DFT results

When an ordered monolayer of the alcohol C4H10O (R-OH → RO* + H*, R = butyl, H* on a surface anion) on bare monoclinic HfO2(-111) (4.58 molecules per nm², 2 per cell) is calculated with rev-vdW-DF2 (remark: this kind of calculation missed its lab check; such tilts were far too large; protons moved, so the layer isn't quite the equation's product), the mean tilt of the tails from the surface normal is 35 degrees.

When the complex between the products MoO2F and HF of the gas-phase MoO2F2 + H abstraction reaction (doublet) is calculated with r2SCAN-D4//ωB97X-D3(BJ) (remark: not checked against measurements), the enthalpy at 298 K relative to the separated reactants is -38.2 kJ/mol.

When a ferroelectric Pca2_1 Hf0.5Zr0.5O2(001) film sandwiched between Ti-terminated TiN(111) electrodes under short-circuit conditions (4 cation planes thick, ordered alloy, rock-salt TiN strained to fit the film, abrupt single-domain model, polarization counted from cubic fluorite, polarity named as it started, planes counted from the interface that the polarization points away from) is calculated with r2SCAN+rVV10 (remark: not checked against measurements; the film didn't stay uniform, so its phase and any polarization are only the starting ones), the out-of-plane polar cation-anion offset in cation plane 2 is 0.20 Å and the out-of-plane polar cation-anion offset in cation plane 3 is 0.14 Å.

When the surface reaction MoO(C6H6)_ads → Mo(C6H6)_ads + O_ads on single-crystal Mo(110) is calculated with optB88-vdW//rev-vdW-DF2 (remark: this method puts whole depositions too far uphill), the reaction energy (each species adsorbed separately) is -0.20 eV.

When the gas-phase reaction CoCp(CO)2 + C6H5OH → Co(OC6H5)(CO)2 + CpH (second reactant: a molecular model of a phenolic hydroxyl; surface modeled: an oxidised carbon mask, or a resist) is calculated with ωB97M-V//ωB97X-D3(BJ), the Eckart tunneling factor at the highest transition state (100 °C, triplet path) is 1, the Eckart tunneling factor at the highest transition state (200 °C, triplet path) is 1, the Eckart tunneling factor at the highest transition state (300 °C, triplet path) is 1 and the Eckart tunneling factor at the highest transition state (400 °C, triplet path) is 1.

When the reaction Si-OH + NH3 → Si-NH2 + H2O of one molecule with one Si-OH bond in Si36O75H6 model of amorphous SiO2 with a 1:6 OH-to-Si ratio (at one 1.61 Å bond picked as typical, with the attacked Si bonded to 4 O, and the leaving O to 1 H and 1 Si at an angle of 123° to the bond) is calculated with r2SCAN+rVV10 (remark: not checked against measurements; the glass is a bond-switching model), the energy of the molecule beside the bond before it reacts (relative to the free gas and the empty glass) is -0.58 eV.

We ran DD-PBE0 on Cl_i defect in amorphous In-Ga-Zn oxide, cation ratio In:Ga:Zn = 4:2:3 (at a site where it rests at charge -1 as a chloride ion, with Cl bonded to Zn at 2.25 Å, In at 2.73 Å, Zn at 2.74 Å, Fermi level at the conduction band minimum, against ½Cl2) (remark: a learned potential made the glass; not checked against measurements; one site in one model) and found that its formation energy (charge -1) is -0.68 eV.

We ran r2SCAN on r2SCAN+rVV10 geometries on a polar o-phase (Pca21) ZrO2 (001) film with 4 layers of metal ions and vacuum on both sides (polar axis c, with 1 × (OH⁻ added on the positive face and H⁺ added on the negative face) per 27 Å² cell) (remark: not checked against measurements) and found that its surface energy (mean of both faces, relative to the crystal and free H2O at 0 K) is 1.22 J/m², its energy relative to the bulk monoclinic (P21/c) phase and free H2O at 0 K is 557.0 meV per cation and its energy of the crystal that it was cut from relative to the bulk monoclinic (P21/c) phase is 50.0 meV per cation.

When the gas-phase dissociative ionization e⁻ + GeCl3I → GeCl3⁺ + I + 2 e⁻ is calculated with B2GP-PLYP-D3(BJ)//ωB97X-D3(BJ) (remark: not checked against measurements), the thermochemical threshold energy at 0 K is 11.03 eV.

When Ga-doped W(110) (one substitutional dopant, site 4.4 Å below the surface) is calculated with rev-vdW-DF2 (remark: this method missed its lab check on pure metals), the substitution energy (Ga taken from gaseous GaH3 minus 3/2 H2, W returned to solid W) is -0.74 eV.

We ran B2GP-PLYP-D3(BJ)//ωB97X-D3(BJ) on the gas-phase dissociation Ta(SiMe3)F4 → TaF4 + SiMe3 (remark: not checked against measurements) and found that its bond dissociation energy at 0 K is 2.64 eV.

We ran rev-vdW-DF2//r2SCAN+rVV10 on the removal of one surface atom as Cu(g) on Cu(111) + 6.1 F/nm² (adsorbed on the bare surface) (0.66 nm² cell) (remark: not checked against measurements; an upper bound) and found that its removal energy (at the easiest site found, with any ligands taken from the surface) is 3.92 eV.

We ran LAK on r2SCAN geometries on an O atom (bonded to 4 In at 2.10 to 2.26 Å) in amorphous In2O3 (a-In2O3) (defect-free, quenched sample 2) (remark: such values missed their lab check; a learned potential made the glass) and found that its quadrupole coupling C_Q of ¹⁷O is -2.08 MHz.

When HfO2 (polar orthorhombic, Pca2_1) with Y on 6.25% of cation sites and O-site vacancies of which 1.56% of O sites are compensating and 3.12% uncompensated (stress-free, one quasi-random Hf30Y2O61 cell, uniform polarization reversal with oxygen crossing the cation planes, through Pbcm) is calculated with r2SCAN+rVV10 (remark: this method missed its lab check; an electronic state is unsure; real films switch at far lower fields), the intrinsic coercive field from the path's steepest slope (forward) is 17.5 MV/cm and the intrinsic coercive field from the path's steepest slope (backward) is 16.0 MV/cm.

We ran ωB97M-V/SMD//B3LYP-D4 on the intermediate in the aqueous cleavage of the Si-Si bond of SiH2(OH)-SiH2BH3⁻ (a cluster model of boron-doped silicon) by F⁻ (3 further explicit waters, etchant at 1 mol/L, associative path; at this point: adduct) (remark: continuum solvation is poor at so high a charge) and found that its Si-Si Wiberg bond order (bond to the leaving group) is 0.96, its intrinsic atomic orbital charge on the central Si is 0.83 e, its intrinsic atomic orbital charge on the leaving Si is 0.27 e and its Si-F Wiberg bond order (new bond) is 0.26.

We ran r2SCAN+rVV10 on the reaction Si-H* + aniline → Si-NHPh* + H2 on dimerized (100) face of Si0.5Ge0.5 (2×1 reconstruction, every dimer atom singly H-terminated) (1.22 nm² cell) (remark: this method missed its lab check on barriers; one random arrangement of the alloy) and found that its activation barrier (from the adsorbed state) is 1.63 eV and its transition-state energy (relative to the separated reactants) is 1.23 eV.